Computed values

Within r²SCAN, Sn2PbSi in No. 122 (uniaxial strain ε = +1% along [110]) is found to have a theoretical Eg of 0.00 eV.